Simulation summary

Q: What does PBEsol on HSE06 geometries give for interstitial C (charge -1; spin moment 1 μB; 3.1 Å into the 4H-SiC from the interface at the Si face (0001) of 4H-SiC; nearest its centre are C at 0.0 Å, C at 1.4 Å and Si at 1.8 Å) in a stack of SiO₂ on the (0001) and (000-1) surfaces of 4H-SiC (remark: atoms' shifts narrowly missed their lab check; one small model of the interface)?
A: The defect-induced C 1s BE shift in the initial-state approximation (one atom, 1.4 Å from the defect center) is -1.22 eV, the defect-induced ΔEB(Si 2p) (initial state, one atom 1.8 Å from the defect center, lower of 2 distinct values there) is -0.60 eV, the defect-induced Si 2p BE shift without final-state effects (one atom 1.8 Å from the defect center, higher signed value of the 2 site types there) is -0.45 eV, the defect-induced Si 2p BE shift in the initial-state approximation (one atom, 1.9 Å from the defect center) is -0.65 eV, the defect-induced C 1s BE shift in the initial-state approximation (one atom, 2.7 Å from the defect center) is -0.49 eV and the defect-induced ΔEB(C 1s) (initial state, one atom 2.8 Å from the defect center, lower of 2 distinct values there) is -0.76 eV.